Mo(N(CH3)2)4 adsorbed on Mo(321) pre-covered by 7.2 C atoms nm⁻² (supercell area of 1.67 nm²) was studied in rev-vdW-DF2 (remark: this method missed its lab check on clean surfaces; the surface itself rearranges; an adsorbed state may be short-lived), where its adsorption energy, with more negative values meaning stronger binding equals -4.53 eV.

an intermediate minimum on the potential energy surface for the gas-phase ligand exchange Rh(CH2CHCH2)(CO)2 + SiCl(CH3)3 → RhCl(CO)2 + Si(CH2CHCH2)(CH3)3 (singlet spin state, its reacting bonds limited to the old rhodium–carbon and the new rhodium–chlorine) was studied in ωB97X-D3(BJ), where its d(Rh–C) for the bond broken by the reaction equals 2.11 Å, its MBO(Rh–C) for the bond broken during the reaction equals 1.43, its d(Si–Cl) for the bond broken by the reaction equals 3.10 Å, its MBO(Si–Cl) for the bond broken during the reaction equals 0.04, its rhodium–chlorine distance for the bond that the reaction forms equals 2.38 Å and its Mayer bond order for the rhodium–chlorine bond established in the course of the reaction equals 0.81.

orthorhombic Pca2_1 Hf0.5Zr0.5O2 with Al and Ti on 6.25% and 3.12% of the cation sites and compensating V_O on 1.56% of the O sites (at zero stress, one Zr15Hf14Al2TiO63 SQS realization, spatially uniform switching, roles of polar and spacer layers exchanged) was studied in HSE06 on r2SCAN+rVV10 geometries, where its calculated E_g (at the transition state) equals 4.83 eV.

the decomposition of adsorbed Ru(cyclo[CH2CHCHCHCHCH])(C6H6) to adsorbed Ru(C6H6) and adsorbed cyclo[CH2CHCHCHCHCH] on the Al/Ru termination of RuAl(110) was studied in rev-vdW-DF2 (remark: this method puts whole depositions too far uphill; an adsorbate's ring lies on the surface, and has nearly left its metal), where its ΔE_r (each adsorbed species calculated separately) equals -0.96 eV.

Within r2SCAN with semicore states, an In atom (bonded to 5 O at 2.04 to 2.29 Å) in amorphous In-Ga-O with In:Ga = 2:1 (pristine, quenched model 5) (remark: such values missed their lab check, which had only other elements; a learned potential made the glass) is found to have a C_Q(¹¹⁵In) of 271 MHz.

Within rev-vdW-DF2//r2SCAN+rVV10, the reaction SiH2(NEt2)2 → SiH2(NEt2)* + NEt2* (dissociative adsorption) on adsorbate-free monoclinic HfO2(-111) (1.31 nm² supercell) (remark: not checked against measurements) is found to have a ΔE_ads before reaction (negative if bound) of -1.40 eV, a ΔE_rxn from the separated reactants to the product of -1.35 eV and a reaction energy at the most stable site found, from separated reactants to product of -1.97 eV.

Fe dissolved in cubic OsAl (Pm-3m, No. 221) (chemical-potential range limited by precipitation of the pure elements or by vacancies forming spontaneously, without other compounds as competing phases) was studied in optB86b-vdW on r2SCAN geometries (remark: the same calculation in r2SCAN missed its lab check), where its activation energy for Al-vacancy-mediated diffusion at equilibrium under Os-rich conditions, referenced to the most stable site equals 6.31 eV and its Q (V_Al mechanism, equilibrium, Al-rich, from the most stable site) equals 8.43 eV.

Within RPBE on r2SCAN geometries, In_Ta in hexagonal Ta2AlC (P6_3/mmc, No. 194) (remark: not checked against measurements) is found to have a solution energy of In relative to bulk In and bulk Ta of 3.57 eV.

Within PBEsol, SnGeSSe in SnS-type monolayer form, Ge and S up, Sn and Se down (diagonally polarized form, fully relaxed) (remark: not checked against measurements) is found to have an energy relative to the polar phase of 30.42 meV per 4-atom cell.

Within LAK on r2SCAN geometries, an O atom (bonded to 4 In; 2.47 Å from the defect) at interstitial H (charge +1; as a hydroxyl; nearest metals Zn at 2.2 Å, In at 2.6 Å, In at 2.7 Å, In at 2.7 Å and In at 2.9 Å) in amorphous In-Zn oxide (In:Zn = 1:1) (remark: such values missed their lab check; a learned potential made the glass) is found to have a ¹⁷O quadrupole coupling C_Q (eQV_zz/h) of -1.24 MHz.

Within DD-PBE0 on HSE06 geometries, C_O-Si_Hf in ordered Hf0.5Zr0.5O2 (Pc, No. 7) (polar orthorhombic phase, Hf and Zr in alternate (001) planes, charge -1, spin 1/2, on the O site with 2 Hf and 2 Zr at a mean 2.19 Å, about C1 symmetry, nucleus: Zr with 6 O at 2.04 to 2.28 Å and 1 C at 2.33 Å, 2.33 Å from the atom with the most spin) (remark: this charge is never the stable one) is found to have a ⁹¹Zr nuclear quadrupole coupling constant (NQCC) of -16.8 MHz and a spin density integrated over the atom's Voronoi cell of 0.055 electrons.

Within DD-r2SCAN, As_N-Be_Ga in wurtzite gallium mononitride (P6_3mc, No. 186) (lowest-energy configuration for each charge state) (remark: not checked against measurements) is found to have a (1+/0) charge transition level above the VBM of 0.83 eV, a pressure coefficient of ε(+1/0) − E_V of -1 meV/GPa and a pressure coefficient of E_C − ε(+1/0) of 39 meV/GPa.

Se_O in magnesium aluminium oxide spinel (Fd-3m, No. 227) (Δμ_i = 0 for all elements, relative to the elemental phases) was studied in HSE06 (remark: not checked against measurements), where its defect formation energy E^f for a mid-gap Fermi level equals 6.71 eV, its equilibrium charge state for a mid-gap Fermi level equals 0.00 e, its E_form at the VBM (q = +4) equals 0.42 eV, its E_form at the VBM (q = +2) equals 2.83 eV, its E_form at the VBM (q = +1) equals 4.58 eV and its E_form at the VBM (q = 0) equals 6.71 eV.

Cl_C-Ti_Si in 4H-carborundum (4H polytype, charge +2, spin 1/2, on the quasi-cubic site of C and the quasi-cubic site of Si, about Cs symmetry, nucleus: Ti with 4 C at 1.96 to 2.34 Å, 1 Cl at 2.42 Å and 1 Si at 2.62 Å, part of the defect and with the most spin) was studied in r2SCAN on HSE06 geometries (remark: transition-metal guests' couplings missed their lab check; much of the isotropic part may be the PAW potential's error; the orbital term is left out, and may be large; in a test radical the isotropic part was over 25% off the all-electron value), where its isotropic hyperfine parameter a for ⁴⁷Ti equals 21.2 MHz.

Within LAK on r2SCAN geometries, an O atom (bonded to 3 Ga; 3.12 Å from the defect) at an O vacancy (charge +2; the missing O was bonded to 3 Ga; nearest metals Ga at 2.1 Å, Ga at 2.2 Å, Ga at 3.0 Å, Ga at 3.1 Å and Ga at 3.3 Å) in amorphous Ga2O3 (remark: such values missed their lab check; a learned potential made the glass; the sign means little, as η is near 1) is found to have a ¹⁷O quadrupole coupling C_Q (eQV_zz/h) of -4.42 MHz.

An O atom (bonded to 2 Ga and 1 Zn at 1.82 to 2.00 Å) in amorphous multicomponent oxide with In, Ga and Zn cations in a mole ratio of 1:4:1 (pristine, quenched model 3) was studied in r2SCAN with semicore states (remark: such values missed their lab check; a learned potential made the glass), where its ¹⁷O quadrupole coupling C_Q (eQV_zz/h) equals 5.88 MHz.

Within r2SCAN, Mn on one Co site paired with F displaced from the center of a second, vacant Co site in cubic Co (cobalt metal) (Fm-3m, No. 225) (supercell size: 108 sites) (remark: not checked against measurements; r2SCAN overstates cobalt's moment; may include binding to the vacancy beside F; only an order of magnitude, with no vibrational entropy) is found to have a log10 of the equilibrium association constant K = [XY]/([X][Y]) in dilute solution at 100 °C (pair and free-solute concentrations per host atom) of 3.2 and a log10 of the equilibrium association constant K = [XY]/([X][Y]) in dilute solution at 400 °C (pair and free-solute concentrations per host atom) of 2.1.

The reaction O-H* + Ta(NtBu)(NMe2)3 → O-Ta(NtBu)(NMe2)2* + HNMe2 (first ligand exchange) on (101) surface of α-cristobalite SiO2 with 4.9 Q³ silanols per nm² (cell area 1.63 nm²) was studied in transition-state theory on rev-vdW-DF2//r2SCAN+rVV10 (remark: r2SCAN+rVV10 missed its lab check on barriers; a barrierless path may exist; a lower path may exist), where its log10(k_f/s⁻¹) at 100 °C starting from the adsorbed pre-reaction complex equals 11.6, its log10(k_f/s⁻¹) at 200 °C starting from the adsorbed pre-reaction complex equals 11.7, its log10(k_f/s⁻¹) at 300 °C starting from the adsorbed pre-reaction complex equals 11.9 and its log10(k_f/s⁻¹) at 400 °C starting from the adsorbed pre-reaction complex equals 11.9.

Within LDA on r2SCAN+rVV10 geometries, a shorted FeCAP made of (001)-oriented Pca21 Hf0.5Zr0.5O2 and (111)-oriented, tantalum-terminated TaN electrodes (8 cation planes thick, ordered alloy, rock-salt TaN strained to fit the film, abrupt single-domain model, polarization counted from cubic fluorite, with 1/2 N added for each outermost cation at its top interface) (remark: not checked against measurements; an electrode reconstructed; such voltages were far off in lab checks, mostly with the wrong sign) is found to have a built-in potential V_bi (n-type Schottky barrier at the top electrode minus that at the bottom, at D = 0) of -0.40 V.

Within r2SCAN, a Ga atom (bonded to 4 O; 2.93 Å from the defect) at an O vacancy holding one H (charge -1; as H on metal; the missing O was bonded to 1 In, 1 Ga and 1 Zn; nearest metals Zn at 1.7 Å, In at 1.9 Å, Ga at 2.3 Å, Ga at 2.6 Å and Ga at 3.1 Å) in InGaZnO4 with an amorphous structure (remark: not checked against measurements; a learned potential made the glass; it may ionize in a larger cell; metals trap two of the electrons, and in HSE06 such forms are almost never as stable as charge +1; without the cell's charged background, about 0.2 eV higher per unit of positive charge; with the core hole its sign may differ) is found to have an initial-state gallium 1s core-electron binding energy minus its mean value in the film without defects of 0.04 eV and an initial-state chemical shift of the Ga 1s XPS binding energy from the same atom's defect-free value of 0.07 eV.

Within HSE06-D3(BJ) on r2SCAN+rVV10 geometries, an AP-stacked MgBr2-on-SnSe2 bilayer in the AbC CbA registry (stacking notation starts at the bottom, capitals mark anions, common in-plane lattice imposed on the layers) (remark: not checked against measurements; sensitive to the layer spacing, which this method didn't relax) is found to have a relative energy ΔE (reference: AbC AcB stacking) of 86.32 meV per unit cell.

the reaction RuCp2* → Ru(Cp)* + (Cp)* on Ru(0001) precovered with 7.5 CO per nm² (supercell area of 1.59 nm²) was studied in harmonic transition-state theory on r2SCAN+rVV10//rev-vdW-DF2 (remark: the same calculation in rev-vdW-DF2 missed its lab check on clean surfaces' barriers; DFT didn't follow the whole path; may be too fast, as any rise to the separated fragments isn't counted), where its log10 k_fwd (s⁻¹) at 200 °C equals 0.7, its log10 k_fwd (s⁻¹) at 300 °C equals 2.8 and its log10 k_fwd (s⁻¹) at 400 °C equals 4.3.

Within ωB97M-V//r2SCAN+rVV10, the reaction Zr* + N2H4(g) → Zr(N2H4)* at the added Zr atom (originally bonded to 6 F) on β-ZrF4(100) with one added ZrF4 unit (1.54 nm² cell) (remark: not checked against measurements) is found to have a ΔE_rxn for the ligand-uptake step of -2.23 eV.

Within ωB97X-D3(BJ), the reactant complex of the gas-phase ligand exchange BHCl2 + BH3 → BH2Cl + BH2Cl (singlet) is found to have a relative entropy at 298 K and 1 bar (vs. separated reactants) of -156.3 J/(mol K), a B-B bond length, additional bond between the reaction partners of 1.76 Å, an additional inter-reactant B–B bond order (Mayer) of 0.38, a hydrogen–boron interatomic distance for the additional bond joining the reactants of 1.30 Å, a Mayer bond order (MBO) of the additional H–B bond linking the reactants of 0.49 and a sum of Hirshfeld atomic charges Σq over the fragment from reactant 1 of 0.01 e.

Zn substituting for Al at the Σ3 (112)[1-10] symmetric tilt grain boundary in CsCl-type IrAl (substituting on the most open Al site, one solute atom per 0.88 nm²) was studied in r2SCAN (remark: not checked against measurements), where its solute binding energy relative to a substitutional site in bulk IrAl, negative if bound equals 0.16 eV.

Within LC-ωPBE-D3(BJ)/SMD//B3LYP-D4 with no outer waters, the aqueous conversion of [Ru(C2H3O2)2(H2O)4] (octahedral, singlet, ligand bound by 2 carboxyl O) to [Ru(C2H3O2)2(H2O)3] (octahedral, singlet, ligand bound by 3 carboxyl O) (balanced by liquid water; ligand, in any protonation state: acetate) (remark: not checked against measurements) is found to have a ΔG°(25 °C) of 13.2 kJ mol⁻¹.

Within HISS, an N vacancy near the interface of Si3N4 on GaN(1-100) (1.6 Å into the GaN from interface 2, at a site bonded to 4 Ga) (remark: one site in one model; the same calculation in HSE06 missed its lab check) is found to have a trap energy E_T − E_V for the +1/0 transition, with respect to the GaN valence band of 3.38 eV and a trap energy E_T − E_V for the 0/-1 transition, with respect to the GaN valence band of 3.38 eV.

RhCl2 adsorbed on the I-precovered (4.9 nm⁻²), Al/Rh-terminated RhAl(110) surface (supercell area of 1.01 nm²) was studied in RPBE//rev-vdW-DF2 (remark: the same calculation in rev-vdW-DF2 missed its lab check on clean surfaces), where its ΔE_f (vs. Rh(s), HCl(g), H2(g)) equals 0.38 eV and its ΔE_ads relative to the clean surface (positive = weaker adsorption) equals 1.35 eV.

Within r2SCAN, B on As's site in InAl3As4 (P-43m) (an ordered alloy) is found to have a shortest B–Al bond length, q = -1 of 2.13 Å and a B off-site displacement, q = -1 of 0.09 Å.

V_O in a-In-Ga-Sn-O (In:Ga:Sn = 1:1:1) (site mean) was studied in DD-PBE0 (remark: a learned potential made the glass; leaves out levels buried in the valence band, so may be too shallow; some of its traps are shallow in r2SCAN, and may ionise in a larger cell), where its ε_def − E_CBM (occupied Kohn-Sham level), q = 0 equals -2.07 eV.

O_As-Si_As in zincblende gallium monoarsenide (F-43m, No. 216) (charge -1, spin 1/2, about C1 symmetry, nucleus: Ga with 4 As at 2.45 to 2.46 Å, 4.05 Å from the atom with the most spin, the lower in isotropic coupling's size of 2 such) was studied in PBEsol on HSE06 geometries (remark: this charge is never the stable one; the isotropic part lacks core polarization), where its gallium-69 contact hyperfine constant equals 88.8 MHz and its axial hyperfine coupling constant b of ⁶⁹Ga (with A∥ = a + 2b) equals 4.67 MHz.

A surface O atom (bonded to 2 Al, and to Hf of the adsorbate; level with the adsorbate-free surface's top heavy atom; O-Al 1.82 to 1.97 Å, O-adsorbate Hf 1.90 Å) beside the adsorbed product of the step O-H* + O-HfCl3* → (O)2HfCl2* + HCl (earlier: HfCl4 binds at O-H and loses Cl as HCl) on hydroxyl-covered (0001) face of alpha-Al2O3 bearing 15.3 bridged OH groups per square nanometre (adsorption density 0.73 nm⁻²) was studied in PBEsol ΔSCF on r2SCAN+rVV10 geometries (remark: its lab check passed, but had no case like this; the product may have lower forms), where its O 1s core-level binding energy (CLBE, from the surface's pre-adsorption vacuum level, aligned to one measured peak) equals 534.69 eV and its O 1s binding energy shift relative to the substrate peak equals 0.35 eV.